Calculated properties

Calculations on the recoil ejection of Ge from the surface of pristine (100)-oriented Si₀.₅Ge₀.₅ surface with p(2×2)-ordered asymmetric dimers (kick along the outward normal to the Ge atom, which has 1 Ge-Ge and 2 Ge-Si bonds to the surface and lies 0.01 Å below the highest atom, 1.22 nm² cell at 0 K, one trajectory after a recoil of 7.778 eV) with r2SCAN molecular dynamics yield a normal component of the Ge kinetic energy after 130.33 fs of 0.80 eV and a normal component of the Ge kinetic energy after 170.08 fs of 0.43 eV.